Compound; Space group; Case; Theory; Remark; Result
LaAg2Al2; No. 129; -; GAM; doubtful: it includes the strain energy of another functional's geometry; E_f 0.07 eV/atom
1T-hafnium(IV) sulfide; -; iridium-on-hafnium substitution (Ir_Hf), site fraction 1/9; DFT-r2SCAN; -; "net magnetic moment of the simulation cell (spin only) 1 Bohr magnetons; largest single-site spin moment (m_max) 0.342 Bohr magnetons"
La3ZnAl3Si2; P-62m; (10-10) surface, 12.5 Å film; r2SCAN+SOC; doubtful: it includes the strain energy of another functional's geometry; surface formation energy 1.00 J/m2
ScHfPt6; No. 123; neutral hydrogen in an interstitial position (H_i), 32-atom host supercell; BEEF-vdW; -; DOS near EF (about ±0.4 eV) 0.373 states/eV per atom
SrLaPt2P2; No. 194; neutral lanthanum on the platinum site (La_Pt), 48-atom host supercell; SOGGA; -; DOS near EF (about ±0.4 eV) 0.383 states/eV per atom
CsInBr3; R-3; Cd substituting for In (site 1 of 2), 1 in 6; DFT (LDA); doubtful: it includes the strain energy of another functional's geometry; substitution energy E_sub -0.11 eV
In2GaAsSb2; No. 119; neutral gallium on the antimony site (Ga_Sb), 30-atom host supercell, chemical potentials taken from the elemental phases; N12; doubtful: it includes the strain energy of another functional's geometry; E_f 1.38 eV
Hf2NiC; No. 63; -; DFT-PBEsol; -; lowest zone-center optical phonon frequency (negative if imaginary) 63.84 1/cm
Np2SO; P4/mmm; -; LDA+U; -; "DOS near EF (about ±0.4 eV) 0.688 states/eV per atom; electron spin polarization in an energy window around EF 52.58 %; largest single-site spin moment (m_max) 3.639 Bohr magnetons; mixing enthalpy with respect to Fm-3m NpS and Fm-3m NpO -47.17 meV/atom"
RhCu8; No. 139; (110) surface, 16.1 Å thick film; DFT-r2SCAN; -; work function 4.56 eV
PtCu6; No. 166; silver-on-platinum substitution (Ag_Pt), site fraction 1/4; DFT-r2SCAN; -; DOS near EF (about ±0.4 eV) 0.287 states/eV per atom
BaIr2; P4332; -; SevenNet-l3i5 (machine-learned potential); -; bulk elastic modulus 89 GPa